DFT results

Compound & Symmetry & Case & Method & Computed VBM–CBM gap [eV] \\
\hline
Sr$_4$Sb$_2$O & I4mm, No. 107 & -2% uniaxial strain along [001] & WC & 0.86 \\